compound, space group, system, theory, remark, on-site force constant of B (softest direction) [eV/Å²], on-site force constant of B (intermediate direction) [eV/Å²], on-site force constant of B (stiffest direction) [eV/Å²]
wurtzite ZnO, P63mc, "interstitial B, charge +3", HSE06, "rough, as an atom is too loosely held to be harmonic", 17.0, 43.1, 50.2